Computed values

Calculations on Ni2Zn2Al (I4/mmm) with BEEF-vdW yield a volume per atom of 12.8 Å3/atom.
With r²SCAN, we obtain for NaGaS (C2/m) a volume per atom of 21.8 Å3/atom.